Simulation summary

PBE0 run on Zn7S4Se3 (space group R3m), R3m order with 14% unlike pairs finished: calculated electronic band gap = 3.2 eV
PET-MAD-S 1.6 (machine-learned potential) run on KGaSe2 (space group I-42d) finished: average volume per atom = 29 Å³ per atom
DFT-PBEsol run on S (space group P3_221) (remark: doubtful) finished: unit-cell parameter a = 4.405 angstrom
MACE-MPA-0 (machine-learned potential) run on PdAuIn4Sb4 (space group C222) finished: G_Hill = 10.16 GPa, VRH Young's modulus = 28.53 GPa, Poisson's ratio (Voigt–Reuss–Hill average) = 0.404, longitudinal sound velocity v_l (polycrystalline) = 2.798 km/s, transverse acoustic velocity v_T in polycrystalline form = 1.125 km/s, Θ_D (elastic) = 128.3 K